[GGA-PBEsol] Ru(0001) with no preadsorbed species, band of the W-C stretch of C bonded to O and W (2 modes per cell) at the reacting site before the step W(CO)5* → W(CO)4* + CO* (earlier: W(CO)6 dissociates at its bond to CO), slab model with a cell area of 1.0 nm² (remark: not checked against measurements): IR intensity per cell from the dynamic dipole normal to the surface = 4.7 km/mol
[HISS] regular Ge-Ge bond with an added F atom near the nitrided GeO2/Ge(001) interface, Ge side of interface 2, d = 1.1 Å (remark: one site in one model; not checked against measurements): F binding energy at fixed charge state q = 0 (free-atom reference, positive = bound) = 2.59 eV, binding energy Eb with respect to a free F atom (EF at the Ge VBM, Eb > 0 if bound) = 3.58 eV, binding energy relative to an isolated F atom with the Fermi level at Ge midgap (positive = bound) = 3.11 eV
[HSE06+rVV10 on r2SCAN+rVV10 geometries] individual K atom on a free-standing 1H-MoTe2 membrane with a single-atom Mo vacancy (remark: not checked against measurements; assumes that the spin changes freely): activation energy for penetration of the sheet from the site where it lands = 2.70 eV
[optB88-vdW//rev-vdW-DF2] CH3N(CH3)CH2CH2N(CH2)CH2* fragmentation step giving CH3N(CH3)CH2CH2NCH2* + CH2* on a CoSi2(110) slab with an Co/Si mixed termination (remark: not checked against measurements): reaction energy for separately adsorbed reactants and products = -1.10 eV
[r2SCAN with HSE06 band edges] ordered Mg0.5Zn0.5O (Pmc21), molybdenum-on-zinc substitution (Mo(Zn)), ordered alloy (remark: less sure for a partly filled d or f shell; an unsure finite-size correction; the host's gap may be too narrow): (4+/3+) defect level above the top of the valence band = 0.42 eV, (4+/3+) defect level below the bottom of the conduction band = 3.44 eV, (3+/2+) defect level above the top of the valence band = 1.34 eV, (3+/2+) defect level below the bottom of the conduction band = 2.52 eV
[r2SCAN+rVV10] Mg/Ta co-doped orthorhombic Pbcn Hf0.5Zr0.5O2 with 6.25% Mg and 12.5% Ta on the cation sites, unstressed, disorder represented by a single Hf13Zr13Ta4Mg2O64 quasirandom cell: mean atomic charge of Ta from Bader analysis = 3.05 e, mean atomic charge of Hf from Bader analysis = 2.73 e, mean atomic charge of Zr from Bader analysis = 2.69 e, mean atomic charge of Mg from Bader analysis = 1.77 e, mean atomic charge of O from Bader analysis = -1.35 e
[HSE] zircon (ZrSiO4), nitrogen-vacancy pair (N(O)–v(O)), charge 0, spin 1/2, about Cs symmetry, nucleus: Si with 2 O at 1.63 Å and 1 N at 1.64 Å, with the most spin (remark: this charge is never the stable one): site spin magnetisation (Voronoi-cell integration) = 0.452 electrons, s-orbital spin population in the atom's PAW sphere = 0.031 electrons, net p-electron spin within the atom's projector augmented-wave sphere = 0.097 electrons, d-projected spin magnetization within the atom's PAW sphere = 0.025 electrons
[r2SCAN on HSE06 geometries] monoclinic ZrO2 (P21/c), titanium-on-zirconium substitution (Ti(Zr)), charge -1, spin 1/2, about C1 symmetry, nucleus: O with 3 Zr at 2.13 to 2.25 Å and 1 Ti at 2.20 Å, 2.2 Å from the atom with the most spin: CQ(¹⁷O) = -0.53 MHz, site spin magnetisation (Voronoi-cell integration) = 0.009 electrons
[HSE] monoclinic HfO2, silicon-titanium pair (Si(Hf)–Ti(Hf)), charge +1, spin 1/2, about C1 symmetry, nucleus: O with 3 Hf at 2.06 to 2.16 Å, 2.57 Å from the atom with the most spin (remark: a lower, rearranged state exists): isotropic hyperfine parameter a for ¹⁷O = -4.49 MHz, anisotropic ¹⁷O hyperfine coupling constant b (A∥ = a + 2b) = -2.18 MHz, CQ(¹⁷O) = -1.03 MHz, asymmetry of the EFG tensor = 0.56, site spin magnetisation (Voronoi-cell integration) = 0.011 electrons, s-orbital spin population in the atom's PAW sphere = 0.001 electrons
[r²SCAN] Ti5Si3 (titanium silicide) (P63/mcm), beryllium-on-titanium substitution (Be(Ti)), most favorable crystallographically distinct site (remark: not checked against measurements): defect formation energy of dissolved Be, chemical potentials fixed by bulk Be and bulk Ti = 1.87 eV
[r²SCAN] GaN (gallium nitride), vacancy-fluorine pair (v(Ga)–F(i)), total spin moment of 1 μB in the -1 charge state and 0 μB in the -2 charge state (remark: the spin is unsure; this method missed its lab check): (−/2−) defect level above the top of the valence band = 1.50 eV, (−/2−) defect level below the bottom of the conduction band = 0.86 eV
[r2SCAN + T-matrix and Boltzmann transport] 4H-SiC, tantalum-on-carbon substitution (Ta(C)), 4H polytype, C k site, charge state +3, off-site Ta resembling an interstitial-vacancy pair, free-carrier scattering neglected, defect concentration 1×10²⁰ cm⁻³, directionally averaged (remark: this method missed its lab check on dopants that give free carriers; the defect's scattering is probably a little low): lattice thermal conductivity κL at 300 K for a boundary mean free path of 20 nm = 19.0 W/m-K, lattice thermal conductivity κL at 300 K for a boundary mean free path of 100 nm = 31.6 W/m-K, lattice thermal conductivity κL at 300 K for a boundary mean free path of 1000 nm = 44.3 W/m-K
[PBEsol ΔSCF on r2SCAN+rVV10 geometries] Ge(100)-(2×1), with one OH and one H on each dimer, and every OH on the same side of the row, surface Ge atom (bonded to 3 Ge, and to O of the adsorbate; 2.8 Å below the adsorbate-free surface's top heavy atom) beside reacted O3 (split into O (on Ge) and O2 (on Ge)), coverage 0.78 per nm² (remark: a 3p hole stands in for the 3d one; other products may be lower): Ge 3d5/2 core-level binding energy (CLBE, from the surface's pre-adsorption vacuum level, aligned to one measured peak) = 34.32 eV, Ge 3d5/2 binding energy shift relative to the substrate peak = 0.45 eV
[HSE] InGaZnO4 (indium gallium zinc oxide) (P2/m), rhodium-on-gallium substitution (Rh(Ga)), Ga and Zn ordered in rows, charge 0, spin 1, about Cs symmetry, nucleus: O with 1 Rh at 2.01 Å and 3 In at 2.21 to 2.24 Å, 2.01 Å from the atom with the most spin: isotropic hyperfine parameter a for ¹⁷O = -0.91 MHz, anisotropic ¹⁷O hyperfine coupling constant b (A∥ = a + 2b) = 1.73 MHz, CQ(¹⁷O) = -3.45 MHz, asymmetry of the EFG tensor = 0.08, site spin magnetisation (Voronoi-cell integration) = 0.007 electrons, net p-electron spin within the atom's projector augmented-wave sphere = -0.001 electrons
[harmonic transition-state theory on optB88-vdW//rev-vdW-DF2] surface reaction SiI2CH3* → SiICH3* + I* over ZrSi2(021), Si-terminated, axes c < a < b (remark: the same calculation in rev-vdW-DF2 missed its lab check on barriers): base-10 logarithm of the forward reaction rate constant in s⁻¹ at 200 °C = 9.7, base-10 logarithm of the forward reaction rate constant in s⁻¹ at 300 °C = 10.3, base-10 logarithm of the forward reaction rate constant in s⁻¹ at 400 °C = 10.6, log10 of the site-normalized backward rate constant in s⁻¹ at unit coverages, 300 °C = 3.7
[LDA + Kubo-Greenwood on PBEsol geometries] amorphous solid Mo48Si12O40, prepared by melt quenching, static atoms (remark: the same calculation in r2SCAN missed its lab check on glasses; the true value may be far higher, owing to localization; its elements have begun to separate, so it may depend on the cell's size; a learned potential made the glass): residual dc resistivity = 401 μΩ·cm